Simulation summary

HISS predicts that Sn replacing Ga, plus added H, near the interface of an amorphous HfO<sub>2</sub> layer on amorphous InGa<sub>3</sub>Zn<sub>2</sub>O<sub>8</sub> (depth in a-InGa<sub>3</sub>Zn<sub>2</sub>O<sub>8</sub> = 1.2 Å, relative to interface 1) (remark: one site in one model; a metastable level in HSE06; the glass itself may hold the carrier; includes a wider rearrangement of the stack; its depth differs with its charge; the same calculation in HSE06 missed its lab check) has an E<sub>t</sub> − E<sub>v</sub> (+1/0), a-InGa<sub>3</sub>Zn<sub>2</sub>O<sub>8</sub> of 3.06 eV.
r2SCAN gives N_O near the a-Al<sub>2</sub>O<sub>3</sub>/a-InGa<sub>3</sub>Zn<sub>2</sub>O<sub>8</sub> interface (depth in a-InGa<sub>3</sub>Zn<sub>2</sub>O<sub>8</sub> = 6.3 Å, relative to interface 1) (remark: one site in one model; the glass itself may hold the carrier; includes a wider rearrangement of the stack; an unsure charge correction; the same calculation in HSE06 missed its lab check) an E<sub>t</sub> − E<sub>v</sub> (+5/+4), a-InGa<sub>3</sub>Zn<sub>2</sub>O<sub>8</sub> of 0.97 eV.